Formula & Symmetry & Method & Energy of formation [eV/atom] \\
\hline
hexagonal ScPd₂Ga & P6₃/mmc, #194 & r2SCAN meta-GGA & -0.9 \\